1. hydroxylated monoclinic HfO2(-111) surface (2.3 terminal OH/nm², 2.3 bridging OH/nm²), surface Hf atom (bonded to 6 O, and to Si of the adsorbate; 1.8 Å below the adsorbate-free surface's top heavy atom) beside intact adsorbed SiF2, coverage 0.76 per nm²: HSE06 ΔSCF on r²SCAN+rVV10 geometries (remark: its lab check passed, but had no case like this; its calibration, in a metal, may not carry over; less sure for a transition metal in a compound) BE(Hf 4f7/2) relative to E_vac of the surface prior to adsorption (single-line experimental calibration) 21.16 eV
2. InP (F-43m), ordered alloy with Cd on 1 of 8 In sites, neutral In7CdP8 cell of symmetry F-43m, in shear on (111) along [11-2], other stresses relaxed: RPBE true shear stress at a shear strain of 42% 4.10 GPa, true shear stress at a shear strain of 45.5% 4.02 GPa
3. gas-phase dissociation Ru(NH2)(hfac)(CO)2 → Ru(hfac)(CO)2 + NH2, hfac: hexafluoroacetylacetonato: B2GP-PLYP-D3(BJ)//ωB97X-D3(BJ) (remark: not checked against measurements) energy required to break the bond at T = 0 K 2.24 eV
4. MoN (molybdenum mononitride) (Pnma, no. 62), Bi in solid solution, rich limits set by the pure elements or spontaneous vacancies, ignoring other compounds: optB86b-vdW on r²SCAN geometries (remark: the same calculation in r2SCAN missed its lab check; the perfect host can distort, which makes this less sure; this route is in doubt) activation energy for Mo-vacancy-mediated diffusion at equilibrium under Mo-rich conditions, referenced to the most stable site 3.08 eV, equilibrium Ea for Mo-vacancy-assisted diffusion from the ground-state site, N-rich 2.01 eV